According to r²SCAN+U and HSE06, Zn<sub>3</sub>MnO<sub>4</sub> [Pmn2<sub>1</sub>, No. 31] has a second-order elastic constant C<sub>44</sub> of 33.7 GPa, a second-order elastic constant C<sub>55</sub> of 33.8 GPa and a second-order elastic constant C<sub>66</sub> of 34.6 GPa. At the r²SCAN level, Na<sub>2</sub>PtSe<sub>2</sub> [Cmc2<sub>1</sub>, No. 36] shows a second-order elastic constant C<sub>44</sub> of 17.1 GPa, a second-order elastic constant C<sub>55</sub> of 7.3 GPa and a second-order elastic constant C<sub>66</sub> of 11.7 GPa. According to r²SCAN, Zn<sub>3</sub>GaAlSe<sub>6</sub> [R3, No. 146] has a second-order elastic constant C<sub>11</sub> of 78.0 GPa, a second-order elastic constant C<sub>12</sub> of 30.5 GPa, a second-order elastic constant C<sub>13</sub> of 23.3 GPa, a second-order elastic constant C<sub>33</sub> of 108 GPa, a second-order elastic constant C<sub>44</sub> of 23.4 GPa and a second-order elastic constant C<sub>14</sub> of 0.1 GPa. At the r²SCAN+U and HSE06 level, lithium chromium diphosphate [P2<sub>1</sub>, No. 4] shows a second-order elastic constant C<sub>46</sub> of -16.5 GPa. According to r²SCAN, Li2Si2O5 [Ccc2] has a second-order elastic constant C<sub>11</sub> of 127 GPa, a second-order elastic constant C<sub>12</sub> of 67.9 GPa, a second-order elastic constant C<sub>13</sub> of 40.0 GPa, a second-order elastic constant C<sub>22</sub> of 179 GPa, a second-order elastic constant C<sub>23</sub> of 41.3 GPa and a second-order elastic constant C<sub>33</sub> of 150 GPa. At the r²SCAN+rVV10 and r²SCAN level, BiSnBS<sub>4</sub> [P2<sub>1</sub>, No. 4] shows a second-order elastic constant C<sub>46</sub> of 0.0 GPa. According to r²SCAN+rVV10 and r²SCAN, CuCdAlTe<sub>3</sub> [Cm, No. 8] has a second-order elastic constant C<sub>11</sub> of 89.6 GPa, a second-order elastic constant C<sub>12</sub> of 30.4 GPa, a second-order elastic constant C<sub>13</sub> of 37.8 GPa, a second-order elastic constant C<sub>22</sub> of 85.1 GPa, a second-order elastic constant C<sub>23</sub> of 39.7 GPa and a second-order elastic constant C<sub>33</sub> of 80.3 GPa. According to r²SCAN+rVV10 and r²SCAN, HgCdTe2 [I-42d] has a second-order elastic constant C<sub>11</sub> of 53.2 GPa, a second-order elastic constant C<sub>12</sub> of 38.0 GPa, a second-order elastic constant C<sub>13</sub> of 38.1 GPa, a second-order elastic constant C<sub>33</sub> of 53.5 GPa, a second-order elastic constant C<sub>44</sub> of 19.5 GPa and a second-order elastic constant C<sub>66</sub> of 19.5 GPa. At the r²SCAN+rVV10 and PBEsol+U level, ZnMnGa<sub>4</sub>Se<sub>8</sub> [C2, No. 5] shows a second-order elastic constant C<sub>11</sub> of 79.8 GPa, a second-order elastic constant C<sub>12</sub> of 36.5 GPa, a second-order elastic constant C<sub>13</sub> of 14.4 GPa, a second-order elastic constant C<sub>22</sub> of 68.3 GPa, a second-order elastic constant C<sub>23</sub> of 36.6 GPa and a second-order elastic constant C<sub>33</sub> of 79.8 GPa. According to r²SCAN, Bi<sub>14</sub>O<sub>16</sub>(SeO<sub>4</sub>)<sub>5</sub> [C2, No. 5] has a second-order elastic constant C<sub>44</sub> of 32.2 GPa, a second-order elastic constant C<sub>55</sub> of 36.9 GPa, a second-order elastic constant C<sub>66</sub> of 27.7 GPa, a second-order elastic constant C<sub>15</sub> of 7.9 GPa, a second-order elastic constant C<sub>25</sub> of -2.4 GPa and a second-order elastic constant C<sub>35</sub> of 5.8 GPa. According to r²SCAN, Ag2B2SeS3 [C2] has a second-order elastic constant C<sub>44</sub> of 25.2 GPa, a second-order elastic constant C<sub>55</sub> of 25.6 GPa, a second-order elastic constant C<sub>66</sub> of 30.7 GPa, a second-order elastic constant C<sub>15</sub> of -10.4 GPa, a second-order elastic constant C<sub>25</sub> of 2.0 GPa and a second-order elastic constant C<sub>35</sub> of -3.4 GPa. According to r²SCAN, sinoite (disilicon dinitride oxide) has a second-order elastic constant C<sub>11</sub> of 325 GPa, a second-order elastic constant C<sub>12</sub> of 79.8 GPa, a second-order elastic constant C<sub>13</sub> of 52.2 GPa, a second-order elastic constant C<sub>22</sub> of 247 GPa, a second-order elastic constant C<sub>23</sub> of 31.5 GPa and a second-order elastic constant C<sub>33</sub> of 338 GPa. According to r²SCAN, barium calcium borate fluoride [Cm, No. 8] has a second-order elastic constant C<sub>46</sub> of 1.1 GPa. According to r²SCAN, CuCd<sub>2</sub>InS<sub>4</sub> [I-42m, No. 121] has a second-order elastic constant C<sub>11</sub> of 80.7 GPa, a second-order elastic constant C<sub>12</sub> of 57.8 GPa, a second-order elastic constant C<sub>13</sub> of 58.9 GPa, a second-order elastic constant C<sub>33</sub> of 85.9 GPa, a second-order elastic constant C<sub>44</sub> of 30.7 GPa and a second-order elastic constant C<sub>66</sub> of 31.9 GPa. At the r²SCAN level, gallium(II) oxide [Imm2, No. 44] shows a second-order elastic constant C<sub>44</sub> of 38.3 GPa, a second-order elastic constant C<sub>55</sub> of 62.8 GPa and a second-order elastic constant C<sub>66</sub> of 28.9 GPa. At the r²SCAN+rVV10 and r²SCAN level, BaSnS<sub>2</sub> [Pm, No. 6] shows a second-order elastic constant C<sub>11</sub> of 63.5 GPa, a second-order elastic constant C<sub>12</sub> of 37.4 GPa, a second-order elastic constant C<sub>13</sub> of 22.5 GPa, a second-order elastic constant C<sub>22</sub> of 72.8 GPa, a second-order elastic constant C<sub>23</sub> of 30.8 GPa and a second-order elastic constant C<sub>33</sub> of 79.1 GPa. At the r²SCAN level, Na<sub>3</sub>B<sub>3</sub>O<sub>4</sub>(OH)<sub>4</sub> [Cc, No. 9] shows a second-order elastic constant C<sub>11</sub> of 97.4 GPa, a second-order elastic constant C<sub>12</sub> of 35.0 GPa, a second-order elastic constant C<sub>13</sub> of 30.1 GPa, a second-order elastic constant C<sub>22</sub> of 94.0 GPa, a second-order elastic constant C<sub>23</sub> of 42.1 GPa and a second-order elastic constant C<sub>33</sub> of 51.3 GPa. At the r²SCAN and HSE06 level, Cu2ZrF8 [I222] shows a second-order elastic constant C<sub>11</sub> of 21.9 GPa, a second-order elastic constant C<sub>12</sub> of 19.0 GPa, a second-order elastic constant C<sub>13</sub> of 45.7 GPa, a second-order elastic constant C<sub>22</sub> of 75.3 GPa, a second-order elastic constant C<sub>23</sub> of 52.5 GPa and a second-order elastic constant C<sub>33</sub> of 199 GPa. According to r²SCAN+rVV10 and r²SCAN, BaAu<sub>2</sub>SnSe<sub>4</sub> [C222<sub>1</sub>, No. 20] has a second-order elastic constant C<sub>11</sub> of 75.0 GPa, a second-order elastic constant C<sub>12</sub> of 31.5 GPa, a second-order elastic constant C<sub>13</sub> of 32.2 GPa, a second-order elastic constant C<sub>22</sub> of 41.3 GPa, a second-order elastic constant C<sub>23</sub> of 19.3 GPa and a second-order elastic constant C<sub>33</sub> of 44.3 GPa. According to r²SCAN, bismuth zinc oxyborate [Pba2, No. 32] has a second-order elastic constant C<sub>44</sub> of 58.8 GPa, a second-order elastic constant C<sub>55</sub> of 57.8 GPa and a second-order elastic constant C<sub>66</sub> of 48.6 GPa. According to r²SCAN, Ba<sub>4</sub>Hf<sub>3</sub>TiO<sub>12</sub> [Amm2, No. 38] has a second-order elastic constant C<sub>11</sub> of 324 GPa, a second-order elastic constant C<sub>12</sub> of 89.8 GPa, a second-order elastic constant C<sub>13</sub> of 90.3 GPa, a second-order elastic constant C<sub>22</sub> of 289 GPa, a second-order elastic constant C<sub>23</sub> of 86.5 GPa and a second-order elastic constant C<sub>33</sub> of 278 GPa. At the r²SCAN level, NdGa3(BO3)4 [R32] shows a second-order elastic constant C<sub>11</sub> of 352 GPa, a second-order elastic constant C<sub>12</sub> of 216 GPa, a second-order elastic constant C<sub>13</sub> of 113 GPa, a second-order elastic constant C<sub>33</sub> of 233 GPa, a second-order elastic constant C<sub>44</sub> of 56.7 GPa and a second-order elastic constant C<sub>14</sub> of 18.7 GPa. According to r²SCAN, CdIn2GeN4 [I-42m] has a second-order elastic constant C<sub>11</sub> of 211 GPa, a second-order elastic constant C<sub>12</sub> of 122 GPa, a second-order elastic constant C<sub>13</sub> of 128 GPa, a second-order elastic constant C<sub>33</sub> of 178 GPa, a second-order elastic constant C<sub>44</sub> of 95.0 GPa and a second-order elastic constant C<sub>66</sub> of 88.3 GPa. At the r²SCAN+U and HSE06 level, InCrSbO<sub>6</sub> [P4<sub>2</sub>nm, No. 102] shows a second-order elastic constant C<sub>11</sub> of 276 GPa, a second-order elastic constant C<sub>12</sub> of 186 GPa, a second-order elastic constant C<sub>13</sub> of 152 GPa, a second-order elastic constant C<sub>33</sub> of 419 GPa, a second-order elastic constant C<sub>44</sub> of 57.5 GPa and a second-order elastic constant C<sub>66</sub> of 202 GPa.